{"compound": "Ag2HfSO6", "space_group": "R3", "method": "HSE", "calculated lowest direct band-gap energy E_dir [eV]": 2.511, "50th-percentile optical transition energy [eV]": 10.97}
{"compound": "K2MnF4", "space_group": "I4/mmm", "method": "r²SCAN", "bulk modulus K [GPa]": 50}
{"compound": "Pd7Ge", "space_group": "Fm-3m", "method": "PET-OMat-S (machine-learned potential)", "Hill shear modulus [GPa]": 34.10, "VRH Young's modulus [GPa]": 95.53, "single-crystal elastic constant C11 [GPa]": 179.6, "single-crystal elastic constant C12 [GPa]": 150.8, "single-crystal elastic constant C44 [GPa]": 59.99, "Poisson's ratio (Hill)": 0.401}
{"compound": "Ca3NiMnO6", "space_group": "R-3c", "method": "GGA-PBEsol", "remark": "not the ground state; doubtful: two programs disagree under PBEsol", "50th-percentile optical transition energy [eV]": 5.639}
{"compound": "infinite-layer LaNiO2", "system": "+2.4% [001] uniaxial strain, lateral dimensions fixed", "method": "GGA-PBEsol", "density of states N(E) averaged over approximately EF ± 0.2 eV [states/eV per atom]": 0.318, "average vF [10⁵ m/s]": 4.862, "near-EF spin polarization [%]": -10.48, "largest on-site spin moment [Bohr magnetons]": 0.140}
{"compound": "Y6CSb2S3", "space_group": "C2/m", "method": "GGA-PBEsol", "ΔEf [eV/atom]": -1.5}
{"compound": "TiNiAl6", "space_group": "C2", "method": "r²SCAN", "density of states N(E) averaged over approximately EF ± 0.4 eV [states/eV per atom]": 0.386, "relative energy vs. the C2/m ordering with 50% heteroatomic pairs [meV atom⁻¹]": -23.22}
{"compound": "YbPdAs", "space_group": "P-62m", "system": "at 2 gigapascals", "method": "MACE-MPA-0 (machine-learned potential)", "V/N [Å³ per atom]": 19}
{"compound": "Mg2GeO4", "space_group": "C2/m", "system": "same cell size and shape as Mg2SnO4", "method": "r²SCAN", "remark": "doubtful: a control may not isolate what it is meant to, or may not be quite as described", "electron band mass [m_0]": 0.34}
{"compound": "C4H5NO4Se", "space_group": "P-1", "system": "ε_[010] = +2.4%, uniaxial", "method": "rVV10", "lattice parameter a [Å]": 6.447, "unit cell dimension b [Å]": 7.651, "c-axis length [Å]": 7.587, "density [g/cm³]": 2.210, "average nearest-neighbour interatomic distance [Å]": 1.253, "minimum first-shell distance around O [Å]": 1.248}
{"compound": "Sc2Cu9Ga", "space_group": "P4/mmm", "system": "same cell size and shape as Sc2Co9Ga", "method": "BEEF-vdW", "density of states N(E) averaged over approximately EF ± 0.4 eV [states/eV per atom]": 0.560}
{"compound": "Ca2ScNbO6", "space_group": "P4/mmm", "method": "MS2", "remark": "doubtful: it includes the strain energy of another functional's geometry", "ΔEf [eV/atom]": -3.1}
{"compound": "Al2NP", "space_group": "Pmn2_1", "method": "PET-OMAD-S (machine-learned potential)", "remark": "without LO-TO splitting", "maximum zone-center phonon frequency (no LO-TO splitting) [cm-1]": 621}
{"compound": "Al3GaN3P", "space_group": "P1", "method": "PET-MAD-S 1.6 (machine-learned potential)", "ΔEf [eV/atom]": -1.0}
{"compound": "LuCuHgAs2", "space_group": "P3m1", "method": "HSEsol", "calculated lowest direct band-gap energy E_dir [eV]": 0.225}
{"compound": "Sr3Ag2Zn2As4", "space_group": "P-3m1", "method": "HSE", "remark": "doubtful: it includes the strain energy of another functional's geometry", "ΔEf [eV/atom]": -0.8}
{"compound": "TlHF2", "space_group": "P6_3/mmc", "method": "HSE", "electron band mass [m_0]": 0.59}
{"compound": "Ru3GaC", "space_group": "Pm-3m", "method": "AM05", "V/N [Å³ per atom]": 13}
{"compound": "Ti5Cr3C2N2", "space_group": "C2", "method": "N12", "density of states N(E) averaged over approximately EF ± 0.4 eV [states/eV per atom]": 0.846, "near-EF spin polarization [%]": 7.29, "largest on-site spin moment [Bohr magnetons]": 1.185}
{"compound": "Pd2AuIn", "space_group": "P4/mmm", "method": "r²SCAN", "lattice parameter a [Å]": 4.136, "c-axis length [Å]": 3.884, "density [g/cm³]": 13.11, "average nearest-neighbour interatomic distance [Å]": 2.837}
{"compound": "C4H10N2S4", "space_group": "P2_1/c", "method": "r2SCAN+D3(BJ)", "avg. 1NN shell distance (S site) [Å]": 1.697}
{"compound": "Y3MnAl3Ga2", "space_group": "P-62m", "method": "GGA-PBEsol", "calculated energy band gap [eV]": 0.0}
{"compound": "TiRh4ZnCdAl", "space_group": "P4mm", "system": "ε_[001] = +3%, uniaxial", "method": "r²SCAN", "density of states N(E) averaged over approximately EF ± 0.4 eV [states/eV per atom]": 0.292, "elastic strain energy [meV atom⁻¹]": 6.129, "tension-positive uniaxial stress [GPa]": 4.426}
{"compound": "CBr2Se4", "space_group": "Pna21", "method": "PET-OMAD-S (machine-learned potential)", "remark": "doubtful: it includes the strain energy of another functional's geometry", "ΔEf [eV/atom]": 0.1}